First-principles data

When a neutral Mg vacancy (next to 2 Ca and 10 Mg) in CaMg14Nb (P-6m2) (48-atom cell) is calculated with GGA-PBEsol, the density of states N(E) averaged over approximately E<sub>F</sub> ± 0.4 eV is 0.587 states/eV per atom.
When HfZr<sub>5</sub>N<sub>6</sub> (No. 47) is calculated with GGA-PBE, the density of states N(E) averaged over approximately E<sub>F</sub> ± 0.4 eV is 0.309 states/eV per atom.